SiO2 on the polar faces of 4H-SiC, Si atom (bonded to 2 O at 1.61 to 1.68 Å and 1 C at 1.88 Å; 1.5 Å from the defect's centre; 1.1 Å into the amorphous SiO2 from the interface at the C face (000-1) of 4H-SiC) at an O vacancy (charge 0; 1.7 Å into the amorphous SiO2 from the interface at the C face (000-1) of 4H-SiC) in a stack | HSE06 ΔSCF (remark: atoms' shifts narrowly missed their lab check; one small model of the interface; the frozen core made Si's shifts 12% too large in test molecules) | change in the same atom's Si 2p binding energy on introducing the defect -0.70 eV
C54-titanium disilicide, V_Ti | GGA-PBEsol (remark: not checked against measurements) | change in defect formation energy at -1.5% volumetric strain under hydrostatic deformation -53 meV | change in defect formation energy at +1.5% volumetric strain under hydrostatic deformation 45 meV | change in defect formation energy at -2% biaxial strain in the (001) plane -188 meV | change in defect formation energy at +2% biaxial strain in the (001) plane 99 meV | ΔE_f at -1% strain under uniaxial stress along [100] -55 meV | ΔE_f at +1% strain under uniaxial stress along [100] 43 meV
Co(0001) (one adatom), reaction CoCl2(TMEDA)* → CoCl2(TMEDA)(g) (TMEDA = tetramethylethylenediamine) at the added Co atom (originally bonded to 3 Co), 1.31 nm² supercell | RPBE//r²SCAN+rVV10 (remark: not checked against measurements; a ligand lies nearer to the terrace than to the adatom; a state may be metastable) | energy to desorb the etch product 0.75 eV
pristine Mo(110), reaction MoO2Cl2 → MoOCl2* + O* at a full inhibitor layer of butanal (bound by butanal → C4H7O* + ½ H2; 5.9 per nm²), less one molecule per cell,, surface cell area 1.54 nm² | r²SCAN+rVV10 (remark: the inhibitors move aside, over an unknown barrier) | shorter of the two Mo-O distances involved in the reaction at the transition state 2.87 Å | reacting Mo-O distance at the transition state (longer of two) 3.40 Å
cubic AlPt (P2_13), random distribution of aluminum vacancies, 6.2 defects per 100 lattice sites, i.e. 12% of the Al sublattice | GGA-PBEsol | density ρ 12.9 g cm⁻³ | volume change relative to the perfect crystal with the same number of lattice sites (uncertainty at least 0.5 percentage points) -2.6 %
low-density a-InGaZnO4 model with ρ = 4.75 g·cm⁻³, Ga atom (neighbours O at 1.83, 1.86, 1.86 and 1.93 Å; nearest metal In at 2.99 Å), defect-free, melt-quenched sample 3 | r²SCAN ΔSCF (remark: not checked against measurements; a learned potential made the glass) | Ga 2p core-level binding energy shift relative to the Ga average in the defect-free film -0.05 eV
CH2CH(a) → CH2(a) + CH(a) at the Al-terminated Al3Ti(110) surface | RPBE//rev-vdW-DF2 | energy barrier for the surface reaction from the adsorbed initial state 0.97 eV
non-crystalline In–Ga–Zn oxide with [In]:[Ga]:[Zn] = 2:1:1, In atom (bonded to 5 O at 2.03 to 2.22 Å), defect-free, melt-quenched sample 3 | r²SCAN with semicore states (remark: such values missed their lab check, which had only other elements; a learned potential made the glass) | ¹¹⁵In quadrupolar coupling constant C_Q 249 MHz
the (21-31) twin boundary in hcp Re | GGA-PBEsol (remark: the same calculation in r2SCAN missed its lab check) | specific grain boundary energy 1.842 J/m²
gas-phase dissociative electron attachment e⁻ + WO2(OMe) → WO(OMe)⁻ + O | PBE0-D3(BJ)//ωB97X-D3(BJ) (remark: not checked against measurements; a ground state's spin is unsure) | 0 K thermochemical threshold energy 5.84 eV
gas-phase reaction SeMe(SiMe3) → SeMe + SiMe3 | a collision-limit estimate on ωB97M-V//PBE0-D3(BJ) (remark: not checked against measurements) | log₁₀ of the upper-bound high-pressure-limit rate coefficient in s⁻¹ at 200 °C -18.3 | log₁₀ of the upper-bound high-pressure-limit rate coefficient in s⁻¹ at 300 °C -11.9 | log₁₀ of the upper-bound high-pressure-limit rate coefficient in s⁻¹ at 400 °C -7.4
hydroxylated monoclinic ZrO2(001) surface bearing 7.5 bridging OH/nm², etch step *Zr + *OH + HF(g) → *Zr-F + H2O(g) (HF turning OH into H2O), 1.07 nm² supercell | r²SCAN+rVV10 (remark: not checked against measurements; a better way to the gas may need less) | E_a,overall (largest rise from any state to a later one, incl. desorption) 0.60 eV
amorphous Si3N4 with 4.3 NH2 and 4.3 NH per 100 Å² of surface, reaction N-H* + WOCl4 → N-WOCl3* + HCl, surface cell area 1.16 nm² | optB88-vdW//r²SCAN+rVV10 (remark: r2SCAN+rVV10 missed its lab check on barriers; includes a surface proton's move; its edge-sharing tetrahedra may be unusually reactive; one patch of a glass that a learned potential made; the saddle may be that of another motion; the slab has a lower form) | activation energy E_a referenced to the adsorbed state 1.28 eV
non-crystalline Ga2O3, Ga atom (bonded to 5 O; 3.89 Å from the defect) at an O vacancy holding one H (charge +1; as H on metal; the missing O was bonded to 3 Ga; nearest metals Ga at 1.8 Å, Ga at 1.9 Å, Ga at 2.4 Å, Ga at 3.3 Å and Ga at 3.6 Å) | LAK on r²SCAN geometries (remark: such values missed their lab check; a learned potential made the glass) | ⁷¹Ga quadrupole coupling C_Q (eQV_zz/h) -17.7 MHz
gas-phase reaction HfCl4 + Si(OH)(OSiH3)3 → Hf(OH)Cl3 + SiCl(OSiH3)3, second reactant: a molecular model of a lone silanol; surface modeled: silica | ωB97M-V//ωB97X-D3(BJ) (remark: another of the model's groups binds in the highest saddle, which may lie too low) | Eckart tunneling coefficient of the highest-lying transition state at 100 °C 1 | Eckart tunneling coefficient of the highest-lying transition state at 200 °C 1 | Eckart tunneling coefficient of the highest-lying transition state at 300 °C 1 | Eckart tunneling coefficient of the highest-lying transition state at 400 °C 1
the aqueous cleavage of the Ge-O bond of GeH2(SiH3)-OH (a cluster model of SiGe) by HF, 3 further explicit waters, etchant at 1 mol/L, associative path | DLPNO-CCSD(T)/CBS//B3LYP-D4 plus ωB97M-V/SMD solvation (remark: this method missed its lab check; the change with temperature is unreliable) | base-10 logarithm of the per-bond Eyring rate in s⁻¹ at 80 °C and an etchant concentration of 1 mol L⁻¹ -1.1
transition state for diffusion of B into the Al-terminated θ-CuAl2(001) surface, between the most stable adsorbed and absorbed (≤ 2.15 Å deep) states of B, at 1.4 atoms/nm² | rev-vdW-DF2 | smaller of the two boron normal-mode frequencies transverse to the reaction path with the host immobilized 394 cm⁻¹ | higher of the two B vibrational frequencies perpendicular to the path (host atoms fixed) 618 cm⁻¹
amorphous SiO2 with 4.1 OH per nm², reaction O-H* + MoO2Br2 → O-MoO2Br* + HBr at a full inhibitor layer of bis(dimethylamino)dimethylsilane (bound by SiMe2(NMe2)2 + H* → SiC4H12N* + C2H7N; 2.1 per nm²), less one molecule per cell,, 1.45 nm² cell, gas at 10 Pa | transition-state theory on rev-vdW-DF2//r²SCAN+rVV10 (remark: not checked against measurements; a higher saddle may lie on the way; an unconfirmed saddle; one patch of a glass that a learned potential made; the reference layer relaxed to a lower form; the slab has a lower form; with estimated vibrations) | Arrhenius activation energy of the reaction from the adsorbed state at 400 °C 0.77 eV | log10 of the rate constant from the adsorbed state in s⁻¹ at 400 °C 7.2 | base-10 logarithm of the reverse rate coefficient in s⁻¹ at 400 °C 10.2 | lg of the reactive collision probability at the surface at 400 °C -6.2
the fcc Cu(111) / 2 atomic planes of hcp Ru(0001) / fcc Cu(111) junction, listed from the bottom up, matched at 13:12:13 surface cells, strained by up to 1.8%, each crystal's close-packed rows turned from the last one's by 16° then 16°, the two leads aligned | r²SCAN (remark: this method missed its lab check; an idealized interface) | W_ad (Ru/upper Cu) 3.32 J/m²
pseudomorphic Ru/TiN(100) with a clean substrate surface | GGA-PBEsol (remark: the same calculation in r2SCAN+rVV10 missed its lab check on wetting) | ΔE_f (ML 1) per atom vs. unstrained bulk metal, negative for wetting 1.75 eV | incremental formation energy per atom of layer 2 vs. unstrained bulk metal 0.08 eV | incremental formation energy per atom of layer 3 vs. unstrained bulk metal 0.60 eV | change in surface energy on adding the first monolayer, relative to the bulk metal 3.14 J/m² | per-atom atomization energy of the first adsorbed monolayer, to free atoms and the bare substrate 6.02 eV
amorphous In2O3 containing an O_i defect, peroxide dumbbell when relaxed at charge 0, O–In bonds of 2.15/2.40 Å at one end and 2.20/2.23/2.26 Å at the other | HSE (remark: a learned potential made the glass; not checked against measurements, and a related check on crystals missed; the RPA puts such levels lower in energy; one site in one model) | (0/2-) defect level below the bottom of the conduction band 0.39 eV
gaseous GaC4H13N2 in the saturated vapor over solid Ga2(C2H7N2)2(Me)4 (C2H7N2 has SMILES CN(C)[NH-]), P-1 phase, molecular solid, 1 formula unit in each primitive cell | r²SCAN-D4//rev-vdW-DF2 (remark: the same calculation in rev-vdW-DF2 missed its lab check on differences between like compounds; melting and decomposition are ignored; this method overstates metal-organics' vapor pressures, on average over tenfold) | mole fraction x at the 1 Torr vapor-pressure temperature 1.1e-07
Ru (P63/mmc), free-standing 2.99 nm thick (0001) film, 14 atomic layers, with 7.9 O atoms/nm² adsorbed in an ordered layer on the top face | PBEsol on rescaled r²SCAN geometries (remark: a slightly lower magnetic state may exist) | electronic density of states D(E_F) per atom of the conducting material 0.905 states/(eV atom)
amorphous Al2O3 with 7.2 OH per nm², reaction MoOF4 → MoOF3* + F* at a full inhibitor layer of aniline (bound by aniline + OH* → C6H6N* + H2O; 4.5 per nm²), 1.11 nm² cell | rev-vdW-DF2//r²SCAN+rVV10 (remark: not checked against measurements; from a constrained structure, not a true saddle; one patch of a glass that a learned potential made; the slab has a lower form; the top may be a constrained point on the way into the layer) | transition-state energy relative to the separated reactants 0.89 eV | inhibitor-induced shift in transition-state energy (inhibited minus uninhibited surface, each at its best site) 1.33 eV